Calculated properties

transition-state theory on r²SCAN+rVV10 (no better than guessing on published processes) run on TiN(111) with a monolayer of O occupying the next N sites and an H:O ratio of 1:3 in that layer, versus amorphous SiO2 with 4.1 OH per nm², initial uptake of bis(tert-butylimido)bis(dimethylamido)molybdenum with no inhibitor, at 10 Pa precursor (remark: this method missed its lab check on sticking probabilities; first steps on ideal surfaces, not a film's selectivity; one patch of a glass that a learned potential made; the slab has a lower form; this approach missed its lab check on selectivity; uptake on SiO2 may be too high; uptake on oxidised TiN may be too high) finished: log10 of the uptake rate on oxidised TiN over that on SiO2 at 150 °C = 0.0, log10 of the uptake rate on oxidised TiN over that on SiO2 at 250 °C = 0.0, log10 of the uptake rate on oxidised TiN over that on SiO2 at 350 °C = 0.0